Simulation summary

With r2SCAN+D3(BJ), we obtain for SeO2 (space group P42/mbc) a lattice parameter a of 8.329 angstrom, a c of 5.073 angstrom, a density ρ of 4.189 g/cm^3, a nearest-neighbor distance averaged over all atoms of 1.687 angstrom and a mean nearest-neighbour (NN) distance of selenium for a coordination number of 3 of 1.746 angstrom. When it is measured, a = 8.35 Å (tetragonal) and the density is 4.162 g/cm³ (selenolite).
With PET-OMat-S (machine-learned potential), we obtain for Sc2InS (space group R-3m) a second-order elastic constant C44 of 46.68 GPa, a Poisson's ratio from the Hill-averaged bulk and shear moduli of 0.288, a longitudinal sound speed in the polycrystalline material of 5.075 km/s, a transverse sound velocity v_t of the polycrystalline aggregate of 2.769 km/s and an elastic-constant Debye temperature T_D of 332.6 K.
With PET-MAD-S 1.6 (machine-learned potential), we obtain for Li4MgZn3As4 (space group P-43m) a VRH shear modulus G of 44.14 GPa, a Young's modulus (Voigt–Reuss–Hill average) of 104.5 GPa, an ω_max(Γ) of the simulation cell of 403.2 cm-1, a ΔE_mix vs. F-43m LiMgAs and F-43m LiZnAs of 12.24 meV per atom, a Poisson's ratio from the Hill-averaged bulk and shear moduli of 0.183 and a longitudinal sound speed in the polycrystalline material of 5.161 km/s.
With PBEsol, we obtain for LaAuGa2 (space group R-3m, #166) (+1.5% equibiaxial strain in (0001)) a computed VBM–CBM gap of 0.0 eV.
With r2SCANh, we obtain for Ca3S2Se (space group P-3m1, #164) (-3.6% equibiaxial strain in (10-10)) a computed smallest valence-to-conduction band gap at the same k-point of 3.709 eV.
With r2SCAN, we obtain for Mg2CdZn2O5 (space group R-3m, #166) (-0.75% axial strain in the [1-100] direction) an energy relative to the unstrained structure of 0.499 meV per atom and a uniaxial tensile stress (negative in compression) of -1.683 GPa.
Calculations on Cs2SeF2Cl4 (space group I4/mmm) with LDA yield an E_form of -2.0 eV/atom.
Calculations on Y4AgZn (space group P4/mmm) with r2SCAN (remark: without LO-TO splitting) yield a maximum zone-center phonon frequency (no LO-TO splitting) of 142 cm-1.
With LDA, we obtain for MgAl2O4 spinel (space group Fd-3m) (+2.4% uniaxial strain along [111]) an energy relative to the unstrained structure of 5.984 meV per atom and a uniaxial tensile stress (negative in compression) of 8.561 GPa.
Calculations on InAl2P2As (space group P3m1, #156) (+4.5% biaxial strain parallel to (10-10), zero out-of-plane strain) with r2SCAN yield a nearest-neighbor distance averaged over all atoms of 2.494 angstrom, a shortest As–neighbor distance in the first coordination shell of 2.533 angstrom and a longest As bond length in the first coordination shell of 2.621 angstrom.
With TASK, we obtain for MgZrSiO5 (space group Cc, #9) a computed smallest valence-to-conduction band gap at the same k-point of 6.039 eV.
Calculations on NiPtPd8Bi2 (space group C2/m, #12) (pressurized to 1.5 GPa) with r2SCAN yield an electronic DOS in a window of about ±0.4 eV centered on the Fermi energy of 0.813 states/eV per atom.
Calculations on BeZnSeTe (space group R3m, #160) (+4.5% axial strain in the [1-100] direction) with PBEsol yield an energy relative to the unstrained structure of 11.84 meV per atom and a uniaxial tensile stress (negative in compression) of 3.963 GPa.
Calculations on Ba3Mg2Cu2As4 (space group P-3m1, #164) with PBEsol (remark: without LO-TO splitting) yield a maximum zone-center phonon frequency (no LO-TO splitting) of 281 cm-1.
With r2SCAN, we obtain for Co2AuSi2 (space group P4/mbm) a density ρ of 10.22 g/cm^3, a nearest-neighbor distance averaged over all atoms of 2.397 angstrom, a lattice parameter a of 6.738 angstrom, a c of 2.655 angstrom and an average distance from the Au site to its 14 nearest neighbors of 2.781 angstrom.
With HSE06, we obtain for KYTe2 (space group R-3m) a computed VBM–CBM gap of 2.0 eV.